Simulation summary

With hybrid DFT (HSE06), we obtain for a Zn_Al center in In3AlAs4 in P-43m (chemically ordered alloy, elemental reservoirs (Δμi = 0 for all species)) (remark: not checked against measurements) a formation energy with the Fermi level at midgap of 0.97 eV, a stable charge state q at midgap EF of -1 e and a formation energy (charge -1, Fermi level at VBM) of 1.49 eV.
Calculations on a Li_C center in C (carbon) in Fd-3m (each chemical potential set to the energy per atom of the pure element) with r2SCAN with HSE06 band edges (remark: not checked against measurements) yield a formation energy with the Fermi level at midgap of 7.95 eV and a stable charge state q at midgap EF of -1 e.